Simulation summary

Q: What does r²SCAN+rVV10 give for C15H11I2MnN3 [C2/c, monoclinic]?
A: The electron effective mass along [010] is 5.0 mₑ and the electron m* at 6° relative to the a axis is 33 mₑ.

Q: What does r²SCAN+rVV10 give for C7H7IN2O3 [P-1, triclinic]?
A: The electron effective mass at 2° from [101] is 1.3 mₑ, the electron effective mass at 8° from [10−1] is 11 mₑ and the electron effective mass at 8° from the normal to the ac plane is 46 mₑ.